First-principles data

β-silicon nitride, Hf_Si defect, defect charge q = 0, orientation-averaged | r2SCAN + T-matrix and Boltzmann transport (remark: this method missed its lab check; rough, as it's largely extrapolated to long waves; this method makes the pure crystal's conductivity far too high) | lattice part of the thermal conductivity at 300 K with 1 × 10²¹ defects per cm³: 16.6 W/(m·K)
alpha-Ga2O3 (R-3c), F on O's site, charge +1, no free-carrier scattering, averaged over directions | PBEsol (partly with r2SCAN force constants) + T-matrix and Boltzmann transport (remark: the same calculation in r2SCAN missed its lab check on dopants that give free carriers; the defect's scattering is probably a little low) | phonon thermal conductivity at 300 K and a defect density of 1 × 10¹⁷ cm⁻³: 15.3 W/(m·K) | phonon thermal conductivity at 300 K and a defect density of 1 × 10¹⁸ cm⁻³: 15.2 W/(m·K) | κph (T = 300 K, n_def = 1 × 10¹⁹ cm⁻³): 15.2 W/(m·K) | lattice thermal conductivity (LTC) with 1 × 10^20 defects/cm^3 at T = 300 K: 14.8 W/(m·K) | lattice part of the thermal conductivity at 300 K with 1 × 10²¹ defects per cm³: 12.1 W/(m·K)
4H-silicon carbide, Ge_C defect, 4H polytype, C(h) site, q = +1, 1 unpaired electron, no phonon-carrier scattering, directionally averaged | PBEsol (partly with r2SCAN force constants) + T-matrix and Boltzmann transport (remark: the same calculation in r2SCAN missed its lab check on dopants that give free carriers; the defect's scattering is probably a little low; leaves out scattering by the defect's spin or reorientation; rough, as its electronic state depends on the k-points; sensitive to a small gap between the defect's levels) | phonon thermal conductivity at 300 K and a defect density of 1 × 10¹⁷ cm⁻³: 420 W/(m·K) | phonon thermal conductivity at 300 K and a defect density of 1 × 10¹⁸ cm⁻³: 389 W/(m·K) | κph (T = 300 K, n_def = 1 × 10¹⁹ cm⁻³): 286 W/(m·K) | lattice thermal conductivity (LTC) with 1 × 10^20 defects/cm^3 at T = 300 K: 142 W/(m·K)
sapphire (alumina), As_Al defect, off-site As, q = -2, direction-averaged, carrier scattering not included | PBEsol (partly with r2SCAN force constants) + T-matrix and Boltzmann transport (remark: the same calculation in r2SCAN missed its lab check on dopants that give free carriers; the defect's scattering is probably a little low) | phonon thermal conductivity at 300 K and a defect density of 1 × 10¹⁷ cm⁻³: 36.4 W/(m·K) | phonon thermal conductivity at 300 K and a defect density of 1 × 10¹⁸ cm⁻³: 36.1 W/(m·K) | κph (T = 300 K, n_def = 1 × 10¹⁹ cm⁻³): 33.8 W/(m·K) | lattice thermal conductivity (LTC) with 1 × 10^20 defects/cm^3 at T = 300 K: 23.6 W/(m·K) | lattice part of the thermal conductivity at 300 K with 1 × 10²¹ defects per cm³: 10.5 W/(m·K)